Computed values

Formula & Case & Functional & Remark & E_sol (α-cristobalite in, m-HfO2 out) [eV per Si] & Dopant-induced shift in the vacuum-level step ΔE_vac (dopant side minus far side) [eV] \\
\hline
free-standing Hf0.5Zr0.5O2 slab (parent phase: polar orthorhombic Pca21, orientation: (010), cation layers: 6) & polar axis c, Hf and Zr in alternate planes, 2×1 cell, bare, doped with 1 Si for Hf per 53 Å² cell, dopants in the second cation layer & r2SCAN+rVV10 & not checked against measurements & -0.124 & 0.13 \\